Simulation summary

Task: estimate the HSE06 on r²SCAN geometries result for an H atom (of a hydroxyl; nearest O at 0.976 and 2.19 Å; its O has Ga at 1.95 Å (which has 4 O), Ga at 1.95 Å (5 O)) at interstitial H (charge -1; as a hydroxyl; nearest metals Ga at 2.4 Å, Ga at 2.5 Å, Zn at 2.8 Å, Ga at 2.9 Å and Ga at 3.1 Å) in non-crystalline InGaZnO4 (remark: such values missed their lab check, which had only other elements; a learned potential made the glass; metals trap two of the electrons, and in HSE06 such forms are almost never as stable as charge +1).
Answer: ²H NMR quadrupolar coupling parameter C_Q 0.267 MHz and ηQ 0.09

Q: What does LAK on r²SCAN geometries give for an H atom (of a hydroxyl; nearest O at 1.003 and 1.70 Å; its O has Ga at 1.88 Å (which has 4 O), Zn at 1.98 Å (4 O), Zn at 2.24 Å (5 O)) at interstitial H (charge +1; as a hydroxyl; nearest metals Ga at 2.4 Å, Zn at 2.5 Å, Zn at 2.5 Å, Zn at 2.6 Å and Zn at 2.8 Å) in a-Ga-Zn-O (cation ratio Ga:Zn = 1:2) (remark: such values missed their lab check, which had only other elements; a learned potential made the glass; includes a lasting rearrangement of the glass)?
A: The ²H NMR quadrupolar coupling parameter C_Q is 0.185 MHz and the ηQ is 0.07.

Task: estimate the LAK on r²SCAN geometries result for an H atom (neighbours In at 1.70 Å (which has 4 O), In at 2.11 Å (5 O); nearest O at 2.26 and 2.40 Å) at an O vacancy holding one H (charge -1; as H on metal; the missing O was bonded to 3 In and 1 Ga; nearest metals Ga at 1.6 Å, In at 2.2 Å, In at 2.4 Å, In at 2.5 Å and Ga at 3.4 Å) in amorphous In-Ga-Zn oxide (In:Ga:Zn = 2:1:2) (remark: such values missed their lab check, which had only other elements; a learned potential made the glass; it may ionize in a larger cell; metals trap two of the electrons, and in HSE06 such forms are almost never as stable as charge +1; includes a lasting rearrangement of the glass).
Answer: ²H NMR quadrupolar coupling parameter C_Q 0.074 MHz and ηQ 0.13

Task: estimate the LAK on r²SCAN geometries result for an H atom (neighbours Ga at 1.60 Å (which has 3 O); nearest O at 2.59 and 2.65 Å) at an O vacancy holding one H (charge +1; as H on metal; the missing O was bonded to 1 In and 3 Ga; nearest metals Ga at 1.6 Å, Ga at 2.3 Å, In at 2.4 Å, Ga at 2.5 Å and Ga at 3.1 Å) in amorphous In-Ga-Zn oxide (In:Ga:Zn = 1:3:2) (remark: such values missed their lab check, which had only other elements; a learned potential made the glass).
Answer: ²H NMR quadrupolar coupling parameter C_Q 0.072 MHz and ηQ 0.02

Task: estimate the r2SCAN result for an H atom (neighbours In at 1.70 Å (which has 5 O), Ga at 1.88 Å (4 O); nearest O at 2.11 and 2.61 Å) at interstitial H (charge -1; as H on metal; nearest metals In at 1.7 Å, Ga at 1.9 Å, Zn at 2.9 Å, Ga at 3.0 Å and Ga at 3.2 Å) in amorphous InGaZnO_x (In/Ga/Zn molar ratio 3/1/2) (remark: such values missed their lab check, which had only other elements; a learned potential made the glass; usually not the lowest form at this charge).
Answer: ²H NMR quadrupolar coupling parameter C_Q 0.075 MHz and ηQ 0.17

Task: estimate the r2SCAN result for an H atom (neighbours In at 1.77 Å (which has 5 O), In at 2.18 Å (5 O); nearest O at 2.21 and 2.58 Å) at interstitial H (charge -1; as H on metal; nearest metals In at 1.8 Å, In at 2.2 Å, In at 2.5 Å, In at 3.0 Å and In at 3.1 Å) in a-In-Ga-O (cation ratio In:Ga = 3:1) (remark: such values missed their lab check, which had only other elements; a learned potential made the glass; usually not the lowest form at this charge).
Answer: ²H NMR quadrupolar coupling parameter C_Q 0.045 MHz and ηQ 0.29

Task: estimate the HSE06 on r²SCAN geometries result for an H atom (neighbours Zn at 1.70 Å (which has 3 O), In at 2.08 Å (5 O), In at 2.17 Å (4 O); nearest O at 2.59 and 2.66 Å) at an O vacancy holding one H (charge +1; as H on metal; the missing O was bonded to 3 In and 1 Zn; nearest metals Zn at 1.9 Å, In at 2.2 Å, In at 2.4 Å, In at 2.6 Å and In at 3.5 Å) in amorphous InGaZnO_x (In/Ga/Zn molar ratio 2/1/1) (remark: such values missed their lab check, which had only other elements; a learned potential made the glass).
Answer: ²H NMR quadrupolar coupling parameter C_Q 0.045 MHz and ηQ 0.54

Task: estimate the HSE06 on r²SCAN geometries result for an H atom (neighbours Ga at 1.66 Å (which has 4 O), In at 1.92 Å (5 O); nearest O at 2.50 and 2.65 Å; H at 2.29 Å) at an O vacancy holding two H (charge 0; as two H on metals; the missing O was bonded to 3 In and 1 Ga; nearest metals Ga at 1.8 Å, In at 2.3 Å, In at 2.7 Å, In at 2.7 Å and In at 3.4 Å) in amorphous InGaZnO_x (In/Ga/Zn molar ratio 3/1/1) (remark: such values missed their lab check, which had only other elements; a learned potential made the glass).
Answer: ²H NMR quadrupolar coupling parameter C_Q 0.076 MHz and ηQ 0.14

Task: estimate the HSE06 on r²SCAN geometries result for an H atom (of a hydroxyl; nearest O at 0.970 and 2.76 Å; its O has Zn at 1.98 Å (which has 4 O), Zn at 2.02 Å (4 O), Zn at 2.06 Å (4 O)) at interstitial H (charge -1; as a hydroxyl; nearest metals Zn at 2.5 Å, Zn at 2.5 Å, Zn at 2.6 Å, Zn at 2.6 Å and Zn at 3.1 Å) in a-Ga-Zn-O (cation ratio Ga:Zn = 1:5) (remark: such values missed their lab check, which had only other elements; a learned potential made the glass; metals trap two of the electrons, and in HSE06 such forms are almost never as stable as charge +1; includes a lasting rearrangement of the glass).
Answer: ²H NMR quadrupolar coupling parameter C_Q 0.289 MHz and ηQ 0.01

Q: What does r2SCAN give for an H atom (of a hydroxyl; nearest O at 0.995 and 1.74 Å; its O has Ga at 1.92 Å (which has 5 O), Zn at 2.00 Å (4 O)) at interstitial H (charge +1; as a hydroxyl; nearest metals Ga at 2.3 Å, Zn at 2.5 Å, Zn at 2.9 Å, In at 3.0 Å and In at 3.1 Å) in amorphous In-Ga-Zn oxide (In:Ga:Zn = 2:2:1) (remark: such values missed their lab check, which had only other elements; a learned potential made the glass)?
A: The ²H NMR quadrupolar coupling parameter C_Q is 0.209 MHz and the ηQ is 0.08.

Task: estimate the HSE06 on r²SCAN geometries result for an H atom (neighbours Zn at 1.68 Å (which has 3 O), In at 1.97 Å (4 O); nearest O at 2.50 and 2.56 Å) at interstitial H (charge -1; as H on metal; nearest metals Zn at 1.7 Å, In at 2.0 Å, Zn at 2.5 Å, Ga at 3.1 Å and Zn at 3.1 Å) in amorphous InGaZnO_x (In/Ga/Zn molar ratio 1/1/2) (remark: such values missed their lab check, which had only other elements; a learned potential made the glass; usually not the lowest form at this charge; the sign means little, as η is near 1).
Answer: ²H NMR quadrupolar coupling parameter C_Q 0.039 MHz and ηQ 0.92

Q: What does LAK on r²SCAN geometries give for an H atom (neighbours In at 1.85 Å (which has 5 O), In at 2.05 Å (5 O); nearest O at 2.83 and 2.91 Å) at an O vacancy holding one H (charge +1; as H on metal; the missing O was bonded to 3 In and 1 Zn; nearest metals In at 2.0 Å, In at 2.4 Å, In at 2.5 Å, Zn at 2.9 Å and In at 3.4 Å) in amorphous InGaZnO_x (In/Ga/Zn molar ratio 5/1/3) (remark: such values missed their lab check, which had only other elements; a learned potential made the glass; the structure isn't a minimum in HSE06)?
A: The ²H NMR quadrupolar coupling parameter C_Q is 0.061 MHz and the ηQ is 0.13.